Computed values

TiNbMoSi (space group P4mm), on the lattice of TiNbMoGa; HSE06; electronic density of states near the Fermi level (within about 0.2 eV): 0.570 states/eV per atom; average Fermi velocity: 3.751 10⁵ m/s
CaMg$_{2}$PdPt (space group No. 63); HSE06; cell volume per atom: 20.8 Å^3/atom
Be$_{2}$SnSiAs$_{4}$ (space group No. 82), -0.8% equibiaxial strain in (110); vdW-DF-cx; strain energy: 1.365 meV atom⁻¹; half-trace of the in-plane stress tensor (compression negative): -1.302 GPa
CuSnBi (space group No. 186), pressure: 2 GPa; WC; electronic density of states near the Fermi level (within about 0.2 eV): 0.425 states/eV per atom
PdSn (space group Cmcm); optB88-vdW (remark: doubtful: it includes the strain energy of another functional's geometry); E$_{f}$: -0.41 eV/atom
Zn$_{2}$STe (space group No. 156), under biaxial strain of +2.4% in the (11-20) plane, other dimensions fixed; PET-OMat-S (machine-learned potential) (remark: without LO-TO splitting); highest optical phonon frequency at Γ: 288 cm⁻¹
Ba2NiHg (space group R3m); PBEsol; elastic-constant Debye temperature T$_{D}$: 83.51 K
CaSbO$_{2}$Cl (space group No. 11); LDA; cell volume per atom: 18.2 Å^3/atom
InGa3PSb3 (space group P3m1), on the lattice of InGa3PAs3; PET-OMAD-S (machine-learned potential); frequency of the lowest Γ-point optical mode (negative values denote imaginary frequencies): -26.91 cm⁻¹
NbAu (space group No. 51); OFR2; calculated electronic band gap: 0.00 eV
BaSr$_{2}$Ca$_{3}$Mg$_{6}$ (space group No. 12); PBEsol; polycrystalline longitudinal sound velocity: 4.031 km/s; polycrystalline transverse sound velocity: 2.281 km/s; elastic-constant Debye temperature T$_{D}$: 234.7 K
MgIn2SeS3 (space group P1); r2SCAN0+SOC; calculated electronic band gap: 3.63 eV
VCrPt$_{4}$ (space group No. 47), ε_[010] = -1.5%, uniaxial; HSE06 (remark: doubtful: the cells may be in different spin or electronic states, so their differences needn't come from the stated change); cell volume per atom: 14.8 Å^3/atom
VCuAl$_{2}$ (space group No. 123), cell parameters taken from VPtAl$_{2}$; r2SCAN; electronic density of states near the Fermi level (within about 0.2 eV): 0.388 states/eV per atom; average Fermi velocity: 3.972 10⁵ m/s; Drude plasma energy ħω_p averaged over directions: 3.959 eV; Drude ħω_p (ab-plane component): 3.834 eV; bare c-axis plasma frequency ω$_{p}$,c: 4.198 eV; bulk resistivity × MFP, directional mean: 17.32 10⁻¹⁶ Ω m²
YHfIr$_{2}$Al (space group No. 119); BEEF-vdW; cell volume per atom: 20.0 Å^3/atom
Ba$_{2}$ZnH$_{6}$ (space group No. 164), +1.2% equibiaxial strain in (0001); LDA; calculated lowest direct bandgap: 1.256 eV